DFT results

Ti3GeN4O2 (space group P1) / r²SCAN / ε(0) 10
ordered Rb0.5Na0.5LiTe (space group P4mm) / PBEsol / ε(0) 10
ZrMgBaSe4 (space group P4/nbm), under biaxial strain of +1.6% in the (001) plane / r²SCAN / ε(0) 8
RhNaCs2F6 (space group Fm-3m) / r²SCAN / ε(0) 6
La2O3 (space group P-3m1), at a pressure of 8 GPa / r²SCAN / ε(0) 21; vs expt.: La2O3 (P-3m1) at ambient pressure: static permittivity 30 (approximate value)
brownmillerite-type In2Sr2O5, [001] axis strained uniaxially by +2% / r²SCAN / ε(0) 13
In3Na2Cl5 (space group C2/m) / PBEsol / ε(0) 25
Cu3ScY2O6 (space group C2/m) / PBEsol (remark: doubtful: it relaxed to a cell whose proportions differ from the given one's by over 8%) / ε(0) 12
CdCa3O4 (space group Pmmm), under biaxial strain of -1.5% in the (001) plane / r²SCAN / ε(0) 14
RbScO2 (space group P63/mmc), -2% uniaxial strain along [1-100] / r²SCAN / ε(0) 16
Ca8N2Sb2TeSe (space group Amm2) / PBEsol (remark: doubtful) / ε(0) 23
Pb3O4 (space group Pbam), +4.5% uniaxial strain along [010] / r²SCAN / ε(0) 25; vs expt.: unstrained Pb3O4 (P42/mbc): static permittivity 17.8 (at 400 MHz)